Crystal; Space group; Case; Method; net μ_spin per cell [Bohr magnetons]; Largest on-site spin moment [Bohr magnetons]
InScSi2O7; C2; Cd on the In site, 1 of 4 replaced; DFT (PBEsol); 1; 0.143
fergusonite yttrium niobate; C2/c; N on the O site (3-fold site), with 12.5% nitrogen; DFT (PBEsol); 1; 0.510